Calculated properties

According to PET-MAD-S 1.6 (machine-learned potential), a (110)-oriented tetragonal Cu4 Hf1 Zn4 surface (space group I4/mmm, tetragonal) (slab thickness = 11.9 Å) has a surface energy of 1.29 J/m^2. At the r2SCAN level, the (11-20) surface of CrB2 (space group R-3m) (7.2 Å film) (remark: doubtful: it includes the strain energy of another functional's geometry) shows a surface energy of 3.20 J/m^2. At the HSEsol level, the (010) surface of KRuPb2O6 (space group P21/c) (6.3 Å film) (remark: doubtful: it includes the strain energy of another functional's geometry) shows a surface energy of 0.35 J/m^2. According to HISS, a (010)-oriented monoclinic Ag1 As3 Sn2 surface (space group Cc, monoclinic) (slab thickness = 19.2 Å) (remark: doubtful: it includes the strain energy of another functional's geometry) has a surface energy of 0.53 J/m^2. According to PBEsol, a (110)-oriented tetragonal Pd1 Pt5 surface (space group P4/mmm, tetragonal) (slab thickness = 5.9 Å) has a surface energy of 2.21 J/m^2. According to LDA, a (110)-oriented cubic Al1 Mn1 Pt1 Ti1 surface (space group F-43m, cubic) (slab thickness = 4.2 Å) (remark: doubtful: it includes the strain energy of another functional's geometry) has a surface energy of 2.57 J/m^2. At the PET-MAD-S 1.6 (machine-learned potential) level, a (10-10)-oriented hexagonal Au2 Mg1 Y1 surface (space group P63/mmc, hexagonal) (slab thickness = 4.0 Å) shows a surface energy of 1.44 J/m^2. According to LDA, a (11-20)-oriented rhombohedral Ge4 S2 Se3 Sn1 surface (space group R3m, rhombohedral) (slab thickness = 5.9 Å) (remark: doubtful: it includes the strain energy of another functional's geometry) has a surface energy of 0.52 J/m^2. At the PBEsol level, a (010)-oriented monoclinic B1 Br1 Cl4 Sc4 surface (space group C2/m, monoclinic) (slab thickness = 5.3 Å) shows a surface energy of 1.03 J/m^2. According to r²SCAN+D3(BJ), a (10-10)-oriented rhombohedral Mg1 N1 Y3 surface (space group R-3c, rhombohedral) (slab thickness = 5.9 Å) has a surface energy of 1.37 J/m^2. According to r²SCAN+D3(BJ), a (11-20)-oriented rhombohedral Al2 Cu1 Ti1 surface (space group R-3m, rhombohedral) (slab thickness = 4.2 Å) (remark: doubtful: it includes the strain energy of another functional's geometry) has a surface energy of 1.69 J/m^2. At the rVV10 level, a (110)-oriented cubic Co1 Rh1 Sn1 Ti1 surface (space group F-43m, cubic) (slab thickness = 4.4 Å) (remark: not the ground state; doubtful: it includes the strain energy of another functional's geometry) shows a surface energy of 1.43 J/m^2. According to r²SCAN+SOC, a (11-20)-oriented rhombohedral Hf1 N2 Sc1 surface (space group R-3m, rhombohedral) (slab thickness = 9.5 Å) (remark: doubtful: it includes the strain energy of another functional's geometry) has a surface energy of 3.14 J/m^2. According to PBEsol, the (100) surface of Cu3Al5 (space group C2/m) (13.9 Å film) has a surface energy of 1.24 J/m^2. According to r²SCAN+SOC, a (11-20)-oriented hexagonal Al2 Ga1 Ge1 La2 surface (space group P-6m2, hexagonal) (slab thickness = 6.5 Å) (remark: doubtful: it includes the strain energy of another functional's geometry) has a surface energy of 1.25 J/m^2. According to MACE-MPA-0 (machine-learned potential), a (100)-oriented orthorhombic Cu2 Ni1 O3 surface (space group Pmmn, orthorhombic) (slab thickness = 7.9 Å) (remark: not the ground state) has a surface energy of 0.91 J/m^2. At the HSE06 level, a (110)-oriented orthorhombic La3 P2 Pt3 surface (space group Cmcm, orthorhombic) (slab thickness = 7.8 Å) (remark: doubtful: it includes the strain energy of another functional's geometry) shows a surface energy of 1.29 J/m^2. According to LDA, a (010)-oriented HT-TiPtGe surface (slab thickness = 7.7 Å) (remark: doubtful: it includes the strain energy of another functional's geometry) has a surface energy of 2.27 J/m^2. At the r2SCAN level, the (11-20) surface of ScCu4P2 (space group R-3m) (5.9 Å film) shows a surface energy of 1.28 J/m^2. According to r2SCAN, a (110)-oriented tetragonal Ag1 Al3 surface (space group P4/nmm, tetragonal) (slab thickness = 4.1 Å) has a surface energy of 1.08 J/m^2. According to PBEsol, a (110)-oriented monoclinic Cu7 Rh3 surface (space group C2/m, monoclinic) (slab thickness = 10.5 Å) has a surface energy of 2.17 J/m^2. According to r2SCAN, the (010) surface of Ta5Pd (space group Cmmm) (6.7 Å film) has a surface energy of 2.98 J/m^2. At the PET-OMat-S (machine-learned potential) level, a (11-20)-oriented hexagonal Ir1 Ru3 surface (space group P-6m2, hexagonal) (slab thickness = 6.7 Å) shows a surface energy of 3.21 J/m^2. At the r²SCAN+D3(BJ) level, a (010)-oriented monoclinic Al2 As4 Ba2 Sr1 surface (space group C2/m, monoclinic) (slab thickness = 4.2 Å) (remark: doubtful: it includes the strain energy of another functional's geometry) shows a surface energy of 0.64 J/m^2. At the PBEsol level, a (010)-oriented orthorhombic Cu1 Ga1 Zn3 surface (space group Cmcm, orthorhombic) (slab thickness = 11.5 Å) shows a surface energy of 1.11 J/m^2. According to PBEsol, the (100) surface of YBiSe (space group P4/nmm) (10.6 Å film) has a surface energy of 0.58 J/m^2. According to PET-MAD-S 1.6 (machine-learned potential), a (100)-oriented orthorhombic Au1 Ta5 surface (space group Cmmm, orthorhombic) (slab thickness = 3.4 Å) has a surface energy of 2.77 J/m^2. At the HSE06 level, a (10-10)-oriented trigonal Ir1 La2 surface (space group P-3m1, trigonal) (slab thickness = 7.3 Å) (remark: doubtful: it includes the strain energy of another functional's geometry) shows a surface energy of 0.91 J/m^2. At the r²SCAN+rVV10 level, a (101)-oriented delta′-dititanium nitride surface (slab thickness = 11.2 Å) (remark: doubtful: it includes the strain energy of another functional's geometry) shows a surface energy of 2.86 J/m^2. At the r²SCAN+rVV10 level, a (100)-oriented orthorhombic Fe1 Zr3 surface (space group Cmcm, orthorhombic) (slab thickness = 8.1 Å) (remark: doubtful: it includes the strain energy of another functional's geometry) shows a surface energy of 1.85 J/m^2. At the PET-OMAD-S (machine-learned potential) level, a (110)-oriented cubic aluminum arsenide surface (slab thickness = 16.1 Å) shows a surface energy of 0.78 J/m^2. According to PET-OMat-S (machine-learned potential), a (110)-oriented tetragonal C1 Hf1 N3 Zr3 surface (space group P4mm, tetragonal) (slab thickness = 9.1 Å) has a surface energy of 1.20 J/m^2.